| formula | symmetry | case | method | remark | defect formation enthalpy ΔHf [eV] |
|---|---|---|---|---|---|
| monoclinic In2AlGaAs3Sb | Pm | neutral antimony antisite on the aluminum site (Sb(Al)), relative to the pure elements, supercell of 32 atoms | DFT (PBEsol) | - | 1.91 |
| cubic Ni6MnSe8 | Fm-3m | neutral selenium vacancy (V(Se)) (6-fold site), relative to the pure elements, supercell of 30 atoms | DFT (PBE) | - | 1.58 |
| InGaS2 | - | neutral sulfur vacancy (V(S)) (next to 3 Ga) in a sheet, relative to the pure elements, supercell of 36 atoms | DFT (PBE) | - | 2.98 |
| trigonal HfSnSe4 | P-3m1 | neutral hydrogen interstitial (H(i)), relative to the pure elements, supercell of 24 atoms | PET-OMat-S+D3(BJ) (machine-learned potential) | - | 0.53 |
| orthorhombic Mg2BiSb3O12 | Cmm2 | neutral magnesium vacancy (V(Mg)) (site 1 of 2), relative to the pure elements, supercell of 36 atoms | DFT (PBEsol) | doubtful | 9.93 |
| monoclinic VSnSe4 | P2/m | neutral tin antisite on the vanadium site (Sn(V)), relative to the pure elements, supercell of 24 atoms | PBE+D3(BJ) | - | 1.14 |
| trigonal WMo3Se4Te4 | P3m1 | neutral tellurium vacancy (V(Te)) (site 3 of 4), relative to the pure elements, supercell of 36 atoms | rVV10 | - | 2.10 |
| triclinic SiO2 (silicon(IV) oxide) | P1 | neutral oxygen vacancy (V(O)) (site 4 of 8), supercell of 24 atoms, under oxygen-rich conditions | DFT (PBE) | doubtful | 5.51 |
| hexagonal TaNbN2 | P-6m2 | neutral nitrogen vacancy (V(N)), relative to the pure elements, supercell of 48 atoms | PET-MAD-S 1.6 (machine-learned potential) | - | 1.60 |
| HfZrNi2Al2 | P-62m | neutral Zr vacancy, 36-atom cell, from the pure elements | DFT (PBE) | doubtful: it includes the strain energy of another functional's geometry | 3.29 |
| trigonal SnSi2Ge3 | P3m1 | neutral germanium vacancy (V(Ge)) (next to 4 Si), relative to the pure elements, supercell of 24 atoms | DFT (PBE) | - | 2.36 |
| trigonal In5AlP4As2 | P3m1 | neutral phosphorus antisite on the arsenic site (P(As)) (next to 4 In), relative to the pure elements, supercell of 36 atoms | PET-OMAD-S (machine-learned potential) | - | -0.07 |
| ST12 germanium | - | neutral lattice vacancy (V(Ge)) (site 1 of 2), relative to the pure elements, supercell of 24 atoms | PET-MAD-S 1.6 (machine-learned potential) | - | 2.01 |
| TaNbAl6 | C2/m | neutral Nb-on-Al antisite (next to 8 Al, 1 Nb and 3 Ta), 24-atom cell, from the pure elements | PET-OMat-S (machine-learned potential) | - | 1.27 |
| SnGe3Si2N8 | Imm2 | neutral Li interstitial, 28-atom cell, from the pure elements | DFT (LDA) | doubtful: it includes the strain energy of another functional's geometry | 2.57 |
| tetragonal LuSH | P4/nmm | neutral hydrogen vacancy (V(H)), relative to the pure elements, supercell of 24 atoms | WC | doubtful: it includes the strain energy of another functional's geometry | 1.38 |
| Ge2TeSSe2 | - | neutral tellurium antisite on the sulfur site (Te(S)) in a sheet, relative to the pure elements, supercell of 36 atoms | DFT (PBE) | - | 0.50 |
| β-disodium disulfide | - | neutral sodium vacancy (V(Na)) (site 2 of 2), supercell of 32 atoms, under sodium-rich conditions | PET-OMat-S (machine-learned potential) | - | 2.09 |
| rhombohedral Ge2Si3 | R3m | neutral silicon vacancy (V(Si)) (site 5 of 6), supercell of 40 atoms, under silicon-rich conditions | SevenNet-l3i5 (machine-learned potential) | - | 1.58 |
| rhombohedral GeSb2Se2Te2 | R3m | neutral selenium vacancy (V(Se)) (next to 3 Sb), relative to the pure elements, supercell of 28 atoms | DFT (LDA) | doubtful: it includes the strain energy of another functional's geometry | 1.63 |
| tetragonal Hf4SnGeSi2O16 | P-4m2 | neutral tin antisite on the hafnium site (Sn(Hf)) (site 3 of 3), relative to the pure elements, supercell of 24 atoms | SevenNet-0 (machine-learned potential) | - | 6.54 |
| cubic Ge3N4 (trigermanium tetranitride) | I-43d | neutral nitrogen vacancy (V(N)), supercell of 28 atoms, under germanium-rich conditions | MACE-MPA-0+D3(BJ) (machine-learned potential) | - | 1.69 |
| tetragonal BaMg4Si3 | P4/mmm | neutral magnesium interstitial (Mg(i)), relative to the pure elements, supercell of 32 atoms | PBE+D4 | doubtful: it includes the strain energy of another functional's geometry | 1.79 |
| orthorhombic GaAl3P3As | Pmm2 | neutral gallium vacancy (V(Ga)), relative to the pure elements, supercell of 32 atoms | DFT (PBE) | - | 4.48 |
| NaScNCl | R3m | neutral Sc-on-Na antisite, 52-atom cell, from the pure elements | DFT (LDA) | doubtful: it includes the strain energy of another functional's geometry | 0.23 |
| zincblende indium monoarsenide | - | neutral indium interstitial (In(i)), supercell of 32 atoms, under arsenic-rich conditions | DFT (r2SCAN) | doubtful: it includes the strain energy of another functional's geometry | 4.18 |
| trigonal Ge7Si5 | P3m1 | neutral germanium vacancy (V(Ge)) (site 2 of 7), supercell of 48 atoms, under germanium-rich conditions | DFT (r2SCAN) | doubtful | 3.35 |
| diamond cubic elemental silicon | Fd-3m | neutral hydrogen interstitial (H(i)), relative to the pure elements, supercell of 32 atoms | DFT (PBEsol) | - | 1.41 |
| tetragonal LiSrN | P42/mmc | neutral nitrogen interstitial (N(i)), relative to the pure elements, supercell of 24 atoms | DFT (PBE) | - | 0.72 |
| monoclinic Hf3ZrS6Se2 | Cm | neutral sulfur antisite on the selenium site (S(Se)) (site 2 of 2), relative to the pure elements, supercell of 24 atoms | DFT (LDA) | doubtful: it includes the strain energy of another functional's geometry | -0.55 |
| rhombohedral Zn3InAlO6 | R3m | neutral oxygen vacancy (V(O)) (site 3 of 6), relative to the pure elements, supercell of 33 atoms | DFT (PBEsol) | - | 4.45 |
| monoclinic ScB7N8 | Cm | neutral nitrogen vacancy (V(N)) (site 5 of 8), relative to the pure elements, supercell of 48 atoms | DFT (PBE) | doubtful: it includes the strain energy of another functional's geometry | 5.33 |